substrate-free Hf0.5Zr0.5O2 film with a thickness of 6 cation layers, cut parallel to the (001) plane of the polar Pca21 crystal, polar axis c, Hf and Zr in alternate planes, with 1 × (O replaced by 2 F) on each face per 26 Å² cell, faces named by its polarization as cut | r2SCAN+rVV10 (remark: not checked against measurements; the film left that phase as it relaxed, and what it became depends on the search) | excess stress per surface in the direction of the 5.04 Å cell edge (positive values tensile) -1.66 N/m | half the slab's total excess 2D stress perpendicular to the 5.04 Å lattice vector (tensile positive) 2.21 N/m | absolute excess shear stress per surface along the 5.04 Å lattice vector 1.08 N/m